First-principles data

Compound; Space group; Case; measured; Method; Remark; ΔHf [eV per atom]
Sn₃S₂Se; I4/mmm, tetragonal; -; -; TPSS; -; -0.47
KLaInTaO₆; P4mm, tetragonal; -; -; DFT (PBE); -; -2.56
PrCoP2; Cmce; -; -; DFT (PBE); -; -0.99
ZnGaAl; R-3m, rhombohedral; -; -; RPBE; doubtful: it includes the strain energy of another functional's geometry; 0.15
WSTe; P-6m2; -; -; DFT (PBEsol); doubtful: it includes the strain energy of another functional's geometry; -0.44
cubic PbZrO3; Pm-3m; started as Pm-3m; -; DFT (PBE); -; -2.44
Ca₃SiS; P3m1, trigonal; -; -; DFT-LDA; doubtful: it includes the strain energy of another functional's geometry; -0.88
Rb₂Sc₂Cr₂O₇; P-3m1, trigonal; -; -; PBE+U; -; -2.33
Mg3CuO4; Cm; -; -; DFT-LDA; -; -2.52
IrCu₄Al₇; Pmmm, orthorhombic; -; -; DFT (PBE); -; -0.19
Sn₃SiO₈; Pmmm, orthorhombic; -; -; DFT (PBEsol); -; -1.89
NaGaF₄; I-4m2, tetragonal; -; -; revPBE; -; -2.45
Sr₂TiRuO₆; P4/mmm, tetragonal; -; -; RPBE; doubtful: it includes the strain energy of another functional's geometry; -2.26
CsNbO₃; R3m, rhombohedral; -; -; DFT (PBE); -; -2.35
ScAlO₃; R-3c, rhombohedral; -; -; DFT (PBEsol); -; -3.46
HfTi₃; Pmmm, orthorhombic; -; -; PET-OMat-S (machine-learned potential); -; 0.07
InGaAl₂Sb₄; Cm, monoclinic; -; -; PET-MAD-S 1.6 (machine-learned potential); -; -0.24
InSb3Te6; -; sheet; -; PET-OMAD-S (machine-learned potential); -; -0.13
Ba₂ZrPbO₆; P4/mmm, tetragonal; -; -; DFT (PBEsol); -; -2.57
Au₃Ag₃Sn₂; Pm, monoclinic; -; -; PET-OMat-S (machine-learned potential); -; -0.07
Li4BN2Cl; P4/mmm; -; -; DFT (PBEsol); -; -0.91
CsKAgScCl₆; F-43m, cubic; -; -; PET-OMAD-S (machine-learned potential); -; -1.80
ZrSiO₄; Pmc2₁, orthorhombic; -; ZrSiO4 (phase not stated): formation enthalpy -2034.7 kJ/mol (298 K); DFT (PBE); -; -3.03
YScAuGa; P-43m; -; -; DFT (PBEsol); -; -0.72
RuRh2Ni3Al6; Pmm2; -; -; DFT (r2SCAN); doubtful: it includes the strain energy of another functional's geometry; -0.83
MgSnSSe; R3m, rhombohedral; -; -; revPBE; -; -0.76
W₂MoS₉; Cmmm, orthorhombic; -; -; DFT (PBE); doubtful: it includes the strain energy of another functional's geometry; -0.04
HfZrTiTe₆; P3m1, trigonal; -; -; DFT (r2SCAN); doubtful: it includes the strain energy of another functional's geometry; -0.91
Ti₂Si₃C₅; R3m, rhombohedral; -; -; DFT-LDA; doubtful: it includes the strain energy of another functional's geometry; -0.11
Al₂AsSb; R3m, rhombohedral; -; -; PBE+D3(BJ); -; -0.23
HfTi₂VSi₄; Pmm2, orthorhombic; -; -; WC; doubtful: it includes the strain energy of another functional's geometry; -0.48
MgCdZn4O6; P2/m; -; -; DFT (PBE); doubtful: it includes the strain energy of another functional's geometry; -1.42